Computed values

compound & symmetry & system & functional & calculated band gap with spin-orbit coupling [eV] & calculated least direct gap [eV] & calculated gap bowing [eV] \\
\hline
Sc$_{1.5}$Y$_{0.5}$Si$_2$O$_7$ & C2/m, No. 12 & random mixed crystal & HSE06 hybrid DFT & 6.41 & 6.62 & 0.74 \\